KNaLa2Ti4O12 (#44) / PBE / alloy formation enthalpy from the Amm2 parent compounds KLaTi2O6 and NaLaTi2O6 1.082 meV atom⁻¹